MoP [P-6m2], +1% biaxial strain in the (0001) plane
functional: PBEsol+DMFT
maximum dynamically screened moment of a d shell in the paramagnetic state: 0.025 μB
maximum equal-time d-shell moment: 1.720 μB
quasi-particle mass in units of the bare band mass: 1.093

Be2 Cd1 S2 Se1 [C222]
functional: DFT-r2SCAN
electron band mass: 0.29 mₑ

AuCuSc2O4 [P-6m2], at 4 GPa
functional: DFT (LDA)
calculated bandgap: 1.96 eV

ordered Ga0.5Al0.5As0.5Sb0.5 [R3m]
functional: PET-OMat-S (machine-learned potential)
bulk modulus B0: 53 GPa

Zr2CSi [Pmn21]
functional: DFT (LDA)
E_f: -0.56 eV per atom

Zr3S2Se4 [P-3m1]
functional: DFT-HSE06
remark: doubtful: it includes the strain energy of another functional's geometry
E_f: -1.61 eV per atom

YCuInAl4 [P4/mmm]
functional: MS-B86bl
calculated bandgap: 0.00 eV

Mg2AsP7 [P1], +1% biaxial strain in the (001) plane
functional: PET-MAD-S 1.6 (machine-learned potential)
volume: 20.5 Å³ per atom

Ta2 Zr5 [I4/mmm]
functional: r2SCAN-L
volume: 21.9 Å³ per atom

O1 Ti1 V1 Zr1 [Immm]
functional: DFT-r2SCAN
volume: 14.0 Å³ per atom

Ba1 La1 Pd2 [P4/mmm]
functional: PET-MAD-S 1.6 (machine-learned potential)
volume: 26.8 Å³ per atom

Mn2IrB2 [Cmmm]
functional: vdW-DF-cx
DOS near EF (about ±0.2 eV): 0.807 states/eV per atom
spin polarization near EF: 6.79 %
largest on-site spin moment: 2.350 μB

Pb3 S1 Se3 Sn1 [Cm]
functional: r2SCAN+rVV10
E_f: -0.62 eV per atom

Br1 Cl4 I1 Rb2 S1 [I4mm]
functional: DFT-r2SCAN
minimum optical phonon frequency ω_min at the Γ point (imaginary modes negative): 18.54 cm-1
average high-frequency dielectric constant: 4.136
isotropically averaged refractive index n(λ → ∞): 2.034

zinc-blende MgTe, +2.4% strain applied along the [110] axis
functional: MACE-MPA-0 (machine-learned potential)
ΔE vs. the undeformed cell: 1.846 meV per atom
σ (uniaxial, tension positive): 0.704 GPa

K1 Te1 [Pbam]
functional: DFT-PBEsol
minimum optical phonon frequency ω_min at the Γ point (imaginary modes negative): 16.49 cm-1

ordered In0.2Al0.8Sb0.2As0.8 [Imm2], (001)-plane biaxial strain: +0.5%
functional: DFT-PBEsol
volume: 25.2 Å³ per atom

TeSe2 [C2/m], -4.5% biaxial strain in the (100) plane, other dimensions held
functional: LMBJ
calculated minimum vertical band gap: 1.146 eV

ordered CaCdSi0.25Ge0.75 [I4mm]
functional: PET-OMat-S (machine-learned potential)
E_f: -0.40 eV per atom

monoclinic wolframite ScNbO4, (001)-plane biaxial strain: +3%
functional: r2SCAN-L
volume: 12.1 Å³ per atom

NiCu2Sn2 [P-6m2], +2.4% shear strain between [1-100] and [0001]
functional: DFT-PBEsol
minimum optical phonon frequency ω_min at the Γ point (imaginary modes negative): 86.77 cm-1

Mo3 Ni2 [C2/m], lattice fixed to that of Fe3Ni2
functional: DFT-r2SCAN
minimum optical phonon frequency ω_min at the Γ point (imaginary modes negative): 133.3 cm-1

ordered Mg0.25Hg0.75S [P-4m2]
functional: DFT-PBEsol
elastic constant C33: 67.54 GPa
elastic constant C44: 24.52 GPa
Poisson's ratio (Voigt–Reuss–Hill average): 0.374
polycrystalline longitudinal elastic wave velocity vl: 3.578 km s⁻¹
polycrystalline transverse sound velocity: 1.603 km s⁻¹
elastic Debye temperature θD: 184.9 K

Zr2InN [R-3m]
functional: HSE12s
volume: 17.3 Å³ per atom

Zn5S3SeTe [Imm2]
functional: revPBE0+SOC
calculated minimum vertical band gap: 2.545 eV

Sc3 Se1 Te2 [Immm]
functional: HISS+SOC
calculated bandgap: 0.00 eV

Al3 B1 Sb4 [Pmm2]
functional: DFT-HSE06
calculated bandgap: 0.82 eV

RbNaPH [P3m1]
functional: MACE-MPA-0 (machine-learned potential)
bulk modulus B0: 18 GPa

Cs1 P1 Sn1 [R3m]
functional: DFT-r2SCAN
reciprocal of the direction-averaged inverse hole effective mass: 0.429 mₑ

Mg1 S6 Zn5 [P3m1]
functional: SCAN+rVV10
remark: doubtful: the cell isn't fully relaxed
E_f: -1.09 eV per atom

Cu1 Ga1 Sn1 [P4/nmm]
functional: DFT-PBEsol
electrical resistivity at 300 K: 9.8 μΩ·cm

Al4 Ni5 Ta1 [P4/mmm]
functional: DFT-PBEsol
minimum optical phonon frequency ω_min at the Γ point (imaginary modes negative): 79.63 cm-1